First-principles data

| compound | symmetry | system | theory | average nearest-neighbor distance [Å] | shortest Pt nearest-neighbour distance [Å] | largest Pt–ligand distance in the first coordination shell [Å] |
|---|---|---|---|---|---|---|
| RuPt | P4/mmm | +1.6% biaxial strain in the (001) plane, other dimensions held | r2SCAN | 2.758 | 2.758 | 2.760 |